Calculated properties

Task: estimate the r²SCAN+rVV10 result for polar o-phase HfO$_2$ with Si replacing 6.25% of the cations plane by plane, in adjacent cation planes normal to its b axis (unstressed, Hf$_{30}$Si$_2$O$_{64}$ simulation cell, uniform polarization switching through a tetragonal intermediate structure).
Answer: saddle-point volume per cation site 33.06 Å3 and theoretical band gap (at the transition state) 4.98 eV

Task: estimate the r²SCAN+rVV10 result for ZrO$_2$:(Al,Ta) in the polar Pca2₁ phase, on 6.25% and 6.25% of cation sites respectively (0 GPa, Zr$_{28}$Al$_2$Ta$_2$O$_{64}$ quasirandom supercell, single configuration).
Answer: cell volume per cation 33.45 Å3 and mean polar off-site displacement of the anion sublattice from fluorite 0.251 Å

Task: estimate the r²SCAN+rVV10 result for NaCl-type Al$_{0.67}$Sc$_{0.33}$N with Hf on 12.5% of cation sites, compensated by 4.17% cation-site vacancies (0 GPa, Al$_{24}$Sc$_{16}$Hf$_6$N$_{48}$ quasirandom supercell, single configuration).
Answer: cell volume per cation 19.80 Å3

Task: estimate the r²SCAN+rVV10 result for layered hexagonal GaN (layers constrained to be planar) with 25% of all cations replaced by Sc, exclusively in alternate basal planes (Ga$_{36}$Sc$_{12}$N$_{48}$ periodic cell, no epitaxial constraint, relaxed lattice).
Answer: cell volume per cation 23.05 Å3 and c/a ratio 1.325

Q: What does r²SCAN+rVV10 give for polar orthorhombic (Pca21) HfO2 with Ce on 6.25% of the cation sites ((001) film at -2% biaxial strain, one quasi-random Hf30Ce2O64 cell, lowest unconstrained path found for polarization reversal in 32 formula units)?
A: The saddle-point volume per cation site is 32.82 Å3 and the theoretical band gap (at the transition state) is 2.50 eV.

Task: estimate the r²SCAN+rVV10 result for polar orthorhombic (Pca21) Hf0.5Zr0.5O2 with S on 3.12% of the anion sites (mechanically free, single SQS configuration Hf$_{16}$Zr$_{16}$O$_{62}$S$_2$, uniform polarization flip, spacer layers turn polar and polar layers turn into spacers).
Answer: saddle-point volume per cation site 35.32 Å3 and theoretical band gap (at the transition state) 2.99 eV

Task: estimate the r²SCAN+rVV10 result for polar orthorhombic (Pca21) HfO2 with La on 3.12% of the cation sites and F on 1.56% of the anion sites (stress-free, one quasi-random Hf31LaO63F cell, uniform polarization reversal with oxygen crossing the cation planes, through Pbcm).
Answer: saddle-point volume per cation site 32.78 Å3 and theoretical band gap (at the transition state) 4.75 eV

Task: estimate the r²SCAN+rVV10 result for NaCl-type GaN with 12.5% Zn and 12.5% Si substitution on the cation sublattice (0 GPa, Ga$_{36}$Zn$_6$Si$_6$N$_{48}$ quasirandom supercell, single configuration).
Answer: cell volume per cation 18.41 Å3

Q: What does r²SCAN+rVV10 give for Y,Ge-codoped polar orthorhombic (Pca2_1) ZrO$_2$ with Y on 6.25% and Ge on 3.12% of the cation sites and compensating vacancies on 1.56% of the O sites (zero stress, one Zr$_{29}$Y$_2$GeO$_{63}$ SQS supercell, coherent switching, oxygen moving across the cation planes, Pbcm pathway)?
A: The saddle-point volume per cation site is 33.33 Å3 and the theoretical band gap (at the transition state) is 3.90 eV.

Q: What does r²SCAN+rVV10 give for Sr-doped m-ZrO$_2$ (P21/c), 3.12 cat% Sr, with 1.56% compensating O vacancies (ε$_{xx}$ = ε$_{yy}$ = +2% referred to the polar phase's (111) plane, this phase's own lowest-energy orientation, one SQS realization, Zr$_{31}$SrO$_{63}$)?
A: The cell volume per cation is 34.20 Å3 and the mean in-plane stress (tensile positive) is -1.7 GPa.

Q: What does r²SCAN+rVV10 give for ZrO$_2$ (polar orthorhombic, No. 29) doped with Ga on 3.12% of cation sites and F on 1.56% of anion sites (zero stress, one Zr$_{31}$GaO$_{63}$F SQS supercell, coherent switching, oxygen moving across the cation planes, Pbcm pathway)?
A: The saddle-point volume per cation site is 32.98 Å3 and the theoretical band gap (at the transition state) is 4.46 eV.

Task: estimate the r²SCAN+rVV10 result for tetragonal (P42/nmc) ZrO2 with Er on 12.5% of the cation sites and compensating vacancies on 3.12% of the O sites (stress-free, one quasi-random Zr28Er4O62 cell).
Answer: cell volume per cation 33.79 Å3

Q: What does r²SCAN+rVV10 give for wurtzite AlN with Mg on 25% of the cation sites and Ta on 12.5% of the cation sites ((0001) film at -2% biaxial strain, one quasi-random Al30Mg12Ta6N48 cell, uniform polarization reversal through the layered hexagonal structure)?
A: The saddle-point volume per cation site is 19.72 Å3, the ratio of lattice constants c/a at the transition state is 1.452 and the theoretical band gap (at the transition state) is 0.95 eV.

Q: What does r²SCAN+rVV10 give for polar Pca2₁ Hf$_{0.5}$Zr$_{0.5}$O$_2$ containing La on 6.25% of cation sites together with compensating O-site vacancies on 1.56% of O sites (ε$_{xx}$ = ε$_{yy}$ = +2% referred to the polar phase's (111) plane, this phase's own lowest-energy orientation, one SQS realization, Hf$_{15}$Zr$_{15}$La$_2$O$_{63}$)?
A: The cell volume per cation is 34.92 Å3 and the mean in-plane stress (tensile positive) is 6.1 GPa.

Q: What does r²SCAN+rVV10 give for B-doped layered hexagonal Al$_{0.67}$Sc$_{0.33}$N (8.33% of cation sites, layers held flat) (0 GPa, Al$_{28}$Sc$_{16}$B$_4$N$_{48}$ quasirandom supercell, single configuration)?
A: The cell volume per cation is 21.60 Å3 and the c/a ratio is 1.315.

Task: estimate the r²SCAN+rVV10 result for polar orthorhombic (Pca21) Hf0.5Zr0.5O2 with Al on 6.25% of the cation sites, Si on 3.12% of the cation sites and compensating vacancies on 1.56% of the O sites (stress-free, one quasi-random Zr15Hf14Al2SiO63 cell, uniform polarization reversal with oxygen crossing the cation planes, through Pbcm) (remark: the polar phase is strongly distorted).
Answer: saddle-point volume per cation site 32.54 Å3 and theoretical band gap (at the transition state) 4.00 eV

Task: estimate the r²SCAN+rVV10 result for Hf$_{0.5}$Zr$_{0.5}$O$_2$:Ce (12.5 cat%) in the monoclinic P21/c phase (ε$_{xx}$ = ε$_{yy}$ = +2% referred to the polar phase's (111) plane, this phase's own lowest-energy orientation, one SQS realization, Hf$_{14}$Zr$_{14}$Ce$_4$O$_{64}$).
Answer: cell volume per cation 34.56 Å3 and mean in-plane stress (tensile positive) -1.4 GPa

Task: estimate the r²SCAN+rVV10 result for polar Pca2₁ Hf$_{0.5}$Zr$_{0.5}$O$_2$ containing Ba on 3.12% of cation sites together with compensating O-site vacancies on 1.56% of O sites (0 GPa, Zr$_{16}$Hf$_{15}$BaO$_{63}$ quasirandom supercell, single configuration).
Answer: cell volume per cation 33.83 Å3 and mean polar off-site displacement of the anion sublattice from fluorite 0.290 Å

Task: estimate the r²SCAN+rVV10 result for antipolar Pbca-HfO$_2$ with 3.12% of the host cations replaced by calcium and 1.56% of the oxygen sites left vacant to compensate (ε$_{xx}$ = ε$_{yy}$ = 0% referred to the polar phase's (111) plane, this phase's own lowest-energy orientation, one SQS realization, Hf$_{31}$CaO$_{63}$).
Answer: cell volume per cation 33.20 Å3 and mean in-plane stress (tensile positive) 1.2 GPa

Q: What does r²SCAN+rVV10 give for polar Pca2₁ Hf$_{0.5}$Zr$_{0.5}$O$_2$ containing Sc on 6.25% of cation sites together with compensating O-site vacancies on 1.56% of O sites (ε$_{xx}$ = ε$_{yy}$ = -3% referred to the polar phase's (001) plane, this phase's own lowest-energy orientation, one SQS realization, Hf$_{15}$Zr$_{15}$Sc$_2$O$_{63}$)?
A: The cell volume per cation is 32.95 Å3 and the mean in-plane stress (tensile positive) is -5.5 GPa.

Task: estimate the r²SCAN+rVV10 result for polar orthorhombic (Pca21) HfO2 with Cd on 9.38% of the cation sites and compensating vacancies on 4.69% of the O sites (stress-free, one quasi-random Hf29Cd3O61 cell, uniform polarization reversal with oxygen crossing the cation planes, through Pbcm) (remark: includes an atom's hop to another site).
Answer: saddle-point volume per cation site 32.73 Å3 and theoretical band gap (at the transition state) 3.55 eV

Task: estimate the r²SCAN+rVV10 result for HfO$_2$:(Gd,Nb) in the polar Pca2₁ phase, on 12.5% and 12.5% of cation sites respectively (unstressed, one Hf$_{24}$Gd$_4$Nb$_4$O$_{64}$ SQS, uniform polarization inversion, polar → tetragonal → reversed polar) (remark: 4f levels left out).
Answer: saddle-point volume per cation site 33.97 Å3 and theoretical band gap (at the transition state) 3.58 eV

Q: What does r²SCAN+rVV10 give for antipolar Pbca-ZrO$_2$ with 3.12% of the host cations replaced by calcium and 1.56% of the oxygen sites left vacant to compensate (ε$_{xx}$ = ε$_{yy}$ = -3% referred to the polar phase's (111) plane, this phase's own lowest-energy orientation, one SQS realization, Zr$_{31}$CaO$_{63}$)?
A: The cell volume per cation is 32.80 Å3 and the mean in-plane stress (tensile positive) is -11.4 GPa.

Q: What does r²SCAN+rVV10 give for HfO$_2$:(Al,Nb) in the polar Pca2₁ phase, on 6.25% and 6.25% of cation sites respectively (0 GPa, Hf$_{28}$Al$_2$Nb$_2$O$_{64}$ quasirandom supercell, single configuration)?
A: The cell volume per cation is 32.72 Å3 and the mean polar off-site displacement of the anion sublattice from fluorite is 0.259 Å.

Q: What does r²SCAN+rVV10 give for P42/nmc Hf$_{0.5}$Zr$_{0.5}$O$_2$ containing 6.25 cation% La, 6.25 cation% Sc and compensating vacancies on 3.12% of O sites (0 GPa, Hf$_{14}$Zr$_{14}$La$_2$Sc$_2$O$_{62}$ quasirandom supercell, single configuration)?
A: The cell volume per cation is 33.76 Å3.

Q: What does r²SCAN+rVV10 give for Hf$_{0.5}$Zr$_{0.5}$O$_2$:(Y,Ta) in the polar Pca2₁ phase, on 3.12% and 3.12% of cation sites respectively (0 GPa, Hf$_{15}$Zr$_{15}$YTaO$_{64}$ quasirandom supercell, single configuration)?
A: The cell volume per cation is 33.59 Å3 and the mean polar off-site displacement of the anion sublattice from fluorite is 0.286 Å.

Task: estimate the r²SCAN+rVV10 result for defective WZ GaN ([V$_{cation}$] = 4.17% of cation sites, [V_N] = 4.17% of N sites, mutually compensating) (σ = 0, Ga$_{46}$N$_{46}$ cell, lowest unconstrained +P → −P path found for 48 f.u.).
Answer: saddle-point volume per cation site 23.44 Å3, ratio of lattice constants c/a at the transition state 1.652 and theoretical band gap (at the transition state) 1.10 eV

Task: estimate the r²SCAN+rVV10 result for polar orthorhombic (Pca21) Hf0.5Zr0.5O2 with Sr on 3.12% of the cation sites and compensating vacancies on 1.56% of the O sites ((001) film at +1% biaxial strain, one quasi-random Zr16Hf15SrO63 cell).
Answer: cell volume per cation 34.24 Å3, mean polar off-site displacement of the anion sublattice from fluorite 0.271 Å and mean in-plane stress (tensile positive) 4.3 GPa

Q: What does r²SCAN+rVV10 give for barium-doped o-HfO$_2$ (Pbcn), dopant content 9.38% of cation sites, compensating oxygen-vacancy content 4.69% of oxygen sites (0 GPa, Hf$_{29}$Ba$_3$O$_{61}$ quasirandom supercell, single configuration)?
A: The cell volume per cation is 35.58 Å3.

Task: estimate the r²SCAN+rVV10 result for wurtzite AlN with In on 16.7% of the cation sites ((0001) film at -3% biaxial strain, one quasi-random Al40In8N48 cell).
Answer: cell volume per cation 21.27 Å3, c/a ratio 1.686, average internal parameter u 0.3720 and mean in-plane stress (tensile positive) -14.7 GPa

Q: What does r²SCAN+rVV10 give for polar Pca2₁ HfO$_2$ containing Ba on 3.12% of cation sites together with compensating O-site vacancies on 1.56% of O sites (ε$_{xx}$ = ε$_{yy}$ = 0% referred to the polar phase's (001) plane, this phase's own lowest-energy orientation, one SQS realization, Hf$_{31}$BaO$_{63}$)?
A: The cell volume per cation is 33.42 Å3 and the mean in-plane stress (tensile positive) is 0.0 GPa.

Q: What does r²SCAN+rVV10 give for wurtzite AlN with Mg on 4.17% of the cation sites and Ta on 2.08% of the cation sites (stress-free, one quasi-random Al45Mg2TaN48 cell, uniform polarization reversal through the layered hexagonal structure)?
A: The saddle-point volume per cation site is 19.92 Å3, the ratio of lattice constants c/a at the transition state is 1.307 and the theoretical band gap (at the transition state) is 2.45 eV.